According to ωB97M-V/C-PCM//B3LYP-D4, the aqueous oxidation of the Si-C bond in Si(OH)2F-CH3, a cluster model of a low-k organosilicate, by H2O2 with F⁻ (1 mol dm⁻³ preassociated etchant, 3 further water molecules treated explicitly, oxidation in more than one elementary step) (remark: this method missed its lab check; probably too high, as this functional overestimates saddles with a long O-O bond) has a Gibbs energy of the second transition state relative to the separated reactants (C-O forms, Si-C breaks, O-O breaks and H transfer, 25 °C) of 141.0 kJ/mol.

At the rev-vdW-DF2 level, Co(CO)4 adsorbed on the CH3-precovered (4.4 nm⁻²), Al/Co-terminated CoAl(110) surface (surface cell area 0.91 nm²) (remark: this method missed its lab check on clean surfaces; the layer rearranges into a higher form than its reference, and a lower one may exist; a pose with a barely broken bond is lower; an adsorbed state may be short-lived; it may split as it lands) shows an adsorption energy (negative if bound) of -3.28 eV and a change in adsorption energy from the clean surface (positive if weaker) of 0.62 eV.

At the r²SCAN-D4/SMD//B3LYP-D4 level, HF2⁻-induced cleavage of the Sn-O bond in the Sn(CH3)2(OH)-OSn(OH)2CH3 cluster model of a tin-oxo resist, in aqueous solution (3 additional explicit H₂O, etchant at 1 mol L⁻¹, path starting with binding of the new group at the metal center) (remark: this method missed its lab check; the change with temperature is unreliable; the metal has fewer neighbors than in many solids, so may react far more easily than its film; the metal may hold too few waters; ωB97M-V's barriers on metals are below measured ones; forms with a further bridge, which can be much lower, were left out) shows a log10 of the Eyring rate per bond in s⁻¹ (80 °C, 1 mol/L of etchant) of 7.3.

At the HISS level, calcium at the gallium position adjacent to phosphorus at the nitrogen position (CaGa–PN) in hexagonal GaN (spin-polarized, total moment 0 μB at charge state +1 and 1 μB at charge state 0, not the lowest-energy structure but a metastable one at charge state +1) (remark: it has rearranged away from the named sites; this method missed its lab check) shows a transition level above valence band (+1/0) of 0.96 eV and a transition level below conduction band (+1/0) of 3.10 eV.

According to r²SCAN molecular dynamics, a knocked-on oxygen atom in GaInO4Zn (layered structure with Ga/Zn ordering, lattice parameters b < a < c, bonded to 2 Ga and 2 Zn, 182-atom cell, 0 K, knock-on direction [-0.03 -1 -0.16], 44° away from the nearest bond direction, path passing 0.7 Å from the Ga atom 3.9 Å ahead, one trajectory after a 17.2 eV recoil) (remark: may be off, as a trajectory didn't conserve energy well) has a kinetic energy of the struck atom (at 313.71 fs) of 0.02 eV and a kinetic energy of the struck atom (at 467.46 fs) of 0.06 eV.

According to r²SCAN+rVV10, the reaction Si-H + H2S → Si-SH + H2 of one molecule with one Si-H bond in silicon (amorphous, hydrogenated, 10 at.% H, cell formula H12Si108) (selected Si–H bond, r = 1.49 Å, low TS energy, Si (attacked) bound to 1 H and 3 Si, H (leaving) bound to 1 Si) (remark: this method missed its lab check on reaction energies; a learned potential made the glass; some cells of the glass have a lower form) has a reaction energy (from the free gas and the empty glass, with the by-product removed to the gas, negative if favourable) of -0.42 eV.

According to r²SCAN+rVV10, the reaction Zn* + 2 F* + 2 iPrOH(g) → Zn vacancy + Zn(OiPr)2(g) + 2 HF(g) at a top Zn atom (originally bonded to 5 F) on ZnF2(110) (1.65 nm² cell) (remark: this method missed its lab check on which materials etch) has an overall reaction energy per atom removed of 4.62 eV.

At the ωB97M-V//ωB97X-D3(BJ) level, gaseous NbCl5(OMe2) (name: pentachloro(dimethyl ether)niobium) shows a change in the cation's energy on relaxing from the neutral's geometry of -1.02 eV and a change in the anion's energy on relaxing from the neutral's geometry of -0.40 eV.

According to optB88-vdW//rev-vdW-DF2, the reaction AlH3* + CuCl* → AlH3Cl* + Cu* on Al/Cu-terminated θ-CuAl2(101) (remark: this method puts whole depositions too far uphill) has a reaction energy (each species adsorbed separately) of 0.02 eV.

According to DFT (r2SCAN), yttrium at the hafnium position adjacent to the hydrogen interstitial (Y_Hf–H_i) in HfO2 [Pca21] (charge -2, C1 symmetry, local vibrational mode: the highest of 3) has a share of the mode's kinetic energy (on the defect's H) of 0.98.

At the B3LYP-D4/C-PCM with no outer waters level, aqueous [Bi(NO3)(OH)(H2O)5]⁺ (distorted pentagonal bipyramidal, singlet, ligand bound by 1 O; ligand, in any protonation state: nitrate) shows a bond length from Bi to the ligand's O of 2.971 Å, a bond length from Bi to hydroxide of 2.122 Å, a shortest bond length from Bi to water of 2.471 Å and a longest bond length from Bi to water of 2.555 Å.

According to r²SCAN+rVV10, the reaction Si-O + HBr → Si-Br + H-O of one molecule with one Si-O bond in Si4O5N2 in the amorphous state (in the product state for one 1.62 Å bond selected for its low-energy transition state, attacked Si coordinated to 2 O and 2 N, leaving O to 2 Si at 132° to that bond) (remark: a learned potential made the glass; the attacked bond doesn't fully break) has a distance from the attacked Si to the leaving O of 1.86 Å, a distance from the attacked Si to the molecule's Br of 2.35 Å, a distance from the molecule's Br to the transferred H of 3.00 Å and a distance from the leaving O to the transferred H of 1.02 Å.

According to DFT-PBEsol, (Ca, Si) co-doped layered hexagonal GaN with 8.33% Ca and 8.33% Si on the cation sites, layers held flat (on a wurtzite-phase (0001) template at -2% epitaxial strain, single quasirandom Ga40Ca4Si4N48 supercell) (remark: not checked against measurements) has an energy relative to the wurtzite film of 592.9 meV per formula unit.

At the rev-vdW-DF2 level, the reaction SiI2OH* → SiIOH* + I* on Si-terminated Mo5Si3(110) (remark: not checked against measurements) shows a reaction energy (each species adsorbed separately) of -0.88 eV.

At the DFT (r2SCAN) level, an O vacancy near the interface of SiO2 on relaxed Si0.25Ge0.75(001) (within a-SiO2, 5.4 Å beyond interface 1, first shell of 2 Si) (remark: one site in one model; shallow levels aren't counted) shows a stable charge across the gap of Si0.25Ge0.75 of 0.00 e.

At the LAK on r²SCAN geometries level, an O atom (bonded to 3 In and 1 Zn at 2.06 to 2.29 Å) in amorphous In-Ga-Zn oxide (In:Ga:Zn = 4:1:1) (defect-free, quenched sample 7) (remark: such values missed their lab check; a learned potential made the glass; the sign means little, as η is near 1) shows a quadrupole coupling C_Q of ¹⁷O of -2.33 MHz.

According to RPBE//rev-vdW-DF2, the decomposition of SiHCl3* into SiCl3* and H* over Si-terminated C54 TiSi2(111) with N(CH3)2 preadsorbed at 3.7 × 10¹⁴ cm⁻² (surface cell area 1.36 nm²) (remark: the barrier may be too high, as the path starts above the reactants' lowest state; the layer rearranges into a higher form than its reference, and a lower one may exist; DFT didn't follow the whole path) has an energy of the transition state relative to the gas-phase reactant of 2.16 eV.

At the BEEF-vdW on rev-vdW-DF2 geometries level, an ordered monolayer of the thiol C6HF5S (R-SH → RS* + ½ H2, R = pentafluorophenyl) on bare (111)-oriented iridium surface (remark: not checked against measurements; a thicker slab probably binds a little more strongly; a small difference, which magnifies errors; at one density or more, a ring has leant over, and binds through its carbons) shows a reaction energy per added molecule (on going from 2.62 to 3.14 per nm², negative if favourable) of -2.0 eV and a reaction energy per added molecule (on going from 3.14 to 3.93 per nm², negative if favourable) of -1.6 eV.

At the DFT (r2SCAN) level, ordered Zn-for-Al substitution (1 per 8 Al sites) in AlN [P63mc] (wurtzite, charge-neutral Al7ZnN8 supercell, space group P3m1) (remark: good to about 1 Å³) shows a volume change per Zn atom (from the pure host) of 3.5 Å³.

According to r²SCAN molecular dynamics, the recoil ejection of Al from the surface of clean Al(110) surface after addition of 2.2 O/nm² (out-of-plane outward kick to Al, recoil energy 8.335 eV, surface bonds 6 Al-Al and 2 Al-O, 1.29 Å below the highest atom, 0.90 nm² cell, T 0 K, one MD run) has a rise of the Al (at 7.16 fs) of 0.54 Å, a rise of the Al (at 15.94 fs) of 1.06 Å, a rise of the Al (at 24.91 fs) of 1.51 Å, a rise of the Al (at 36.33 fs) of 2.05 Å, a rise of the Al (at 48.25 fs) of 2.58 Å and a rise of the Al (at 58.51 fs) of 3.03 Å.

According to TASK, an O vacancy defect near the polar-face SiO2/4H-SiC interface, model no. 3 (in a-SiO2 5.3 Å from interface 1, the Si-face 4H-SiC(0001)/a-SiO2 interface, site bound to 2 Si) (remark: one site in one model; not converged with the cell's size; the same calculation in HSE06 missed its lab check) has an effective correlation energy U (charge +1) of -1.81 eV.

At the LAK on r²SCAN geometries level, a Zn atom (bonded to 4 O; 3.31 Å from the defect) at an O vacancy with one H 2.1 Å away (charge -1; as H on metal; the missing O was bonded to 1 Ga and 2 Zn; the metals nearest to the vacant site are Ga at 1.4 Å, Zn at 1.7 Å, Zn at 1.7 Å, Zn at 2.9 Å and Ga at 3.2 Å) in amorphous Ga-Zn-O with Ga:Zn = 1:5 (remark: such values missed their lab check; a learned potential made the glass; metals trap two of the electrons, and in HSE06 such forms are almost never as stable as charge +1) shows a quadrupole coupling C_Q of ⁶⁷Zn of 8.8 MHz.

According to HISS, the hydrogen interstitial adjacent to interstitial oxygen (H_i–O_i) in cubic In2O3 (spin-polarized, total moment 1 μB at charge state +2 and 0 μB at charge state +1, not the lowest-energy structure but a metastable one at charge state +2) (remark: the pair isn't bound at some charges; the host also self-traps holes; such values missed their lab check) has a vertical photoionization energy (hole release from charge +2) of 2.42 eV.

According to DFT (r2SCAN), layered hexagonal (held flat) AlN with Mg on 8.33% of the cation sites and Ge on 8.33% of the cation sites (stress-free, one quasi-random Al40Mg4Ge4N48 cell) (remark: not checked against measurements) has an energy relative to the wurtzite phase of 234.7 meV per formula unit.

According to PBEsol ΔSCF on r²SCAN+rVV10 geometries, an O atom (in C6H17N2OZr; bonded to H and Zr, and to La of the surface; accepting an H bond from O) of the adsorbed product of the step O-Zr(NEtMe)3* + H2O → O-Zr(NEtMe)2(OH)* + HNEtMe (earlier: Zr(NEtMe)4 binds at O-H and loses NEtMe as HNEtMe) on hydroxylated (0001) slab of hexagonal La2O3 (OH coverage: 10.0 nm⁻²) (surface concentration Γ = 0.83 nm⁻²) (remark: not checked against measurements; one of several forms of this termination; the surface is metastable, as it has a lower form; the product may have lower forms; a little less sure, as it converged slowly) has a core-level O 1s binding-energy shift (relative to O bonded to 2 H in gaseous H2O) of -4.85 eV.

According to r²SCAN+rVV10//rev-vdW-DF2, Si2Cl6 on the PF3-modified Mo3Si(110) slab (silicon termination, initial PF3 surface density 3.0 per nm²) (surface cell area 1.35 nm²) (remark: the same calculation in rev-vdW-DF2 missed its lab check on clean surfaces; it binds differently on the clean surface) has a change in adsorption energy from the clean surface (positive if weaker) of 0.04 eV.

At the DD-PBE0 on HSE06 geometries level, lanthanum at the aluminum position adjacent to the hydrogen interstitial (La_Al–H_i) in α-Al2O3 (charge 0, spin 1/2, about C1 symmetry, nucleus: La with 9 O at 2.14 to 2.89 Å and 1 H at 2.82 Å, part of the defect, 2.82 Å from the atom with the most spin) (remark: this charge is never the stable one) shows a net spin on the atom (in its Voronoi cell) of -0.003 electrons.

At the r²SCAN+rVV10 level, a C atom (in C6H16N2Ti; bonded to 2 H, N and C; one of 2 alike) of the adsorbed product of the step O-H* + O-Ti(NEtMe)3* → (O)2Ti(NEtMe)2* + HNEtMe (earlier: Ti(NEtMe)4 binds at O-H and loses NEtMe as HNEtMe) on hydroxylated anatase TiO2(001) surface (4.7 terminal OH/nm²) (surface concentration Γ = 0.78 nm⁻²) (remark: the real surface's full reconstruction is left out; the product may have lower forms) shows a shortest bond length C-H of 1.09 Å, a longest bond length C-H of 1.10 Å, a bond length C-N of 1.45 Å, a bond length C-C of 1.53 Å and a height above the adsorbate-free surface's top heavy atom of 3.9 Å.

According to DFT (r2SCAN), Mo solute in RhSi [Pnma] (chemical-potential range limited by precipitation of the pure elements or by vacancies forming spontaneously, without other compounds as competing phases) (remark: this method missed its lab check; this route is in doubt) has an equilibrium activation energy of diffusion by Rh vacancies, from its most stable site (Rh-rich) of 5.65 eV and an equilibrium activation energy of diffusion by Rh vacancies, from its most stable site (Si-rich) of 3.88 eV.

According to r²SCAN+rVV10, a wurtzite Ga0.67Sc0.33N(0001) capacitor with short-circuited W(110) electrodes (8 cation planes thick, ordered alloy with zigzag chains of the rarer cation, bcc W strained to fit the film, single domain, planes counted from the interface that the polarization points away from) (remark: not checked against measurements; an interface reacted) has a density of states at the Fermi level in cation plane 1 of 0.059 per eV per cation, a density of states at the Fermi level in cation plane 2 of 0.0046 per eV per cation, a density of states at the Fermi level in cation plane 3 of 0.00069 per eV per cation, a density of states at the Fermi level in cation plane 4 of 0.00012 per eV per cation, a density of states at the Fermi level in cation plane 5 of 0.00021 per eV per cation and a density of states at the Fermi level in cation plane 6 of 0.0019 per eV per cation.

At the r²SCAN+rVV10 level, an uncharged 180° domain wall in an SnS-type monolayer of Pb2SeTe (Pb and Se above, Pb and Te below) (initialized with the wall between two rows, supercell of 10 cells with two walls) (remark: not checked against measurements; the wall may be at a saddle, and functionals differ widely) shows a wall energy (negative if stripes are preferred) of 7.24 meV/Å, a wall width (from the steepest gradient between rows) of 9.8 Å and a peak polar displacement between the walls as a share of the uniform layer's of 0.97.

According to r²SCAN on r²SCAN+rVV10 geometries, a Si atom (in SiH3; bonded to 3 H, and to Si of the surface) of the adsorbed product of the step Si-H* + SiH3(NiPr2) → Si-SiH3* + HNiPr2 on Si0.5Ge0.5(100)-(2×1) slab whose dimer atoms each carry one H (surface concentration Γ = 0.82 nm⁻²) (remark: one random arrangement of the alloy; the product may have lower forms) has a Bader charge of Si (ground state) of 1.94 e, a Bader charge of Si (with the core hole, counting its charge) of 0.86 e and an adsorbate's gain of Bader electrons with the core hole (which overstates the charge transfer) of 0.87.